First-principles data

surface step HCOOH* + F* → HCOO* + HF* on the (211) face of iridium by rev-vdW-DF2 (remark: not checked against measurements) → reaction energy with each species adsorbed separately -0.35 eV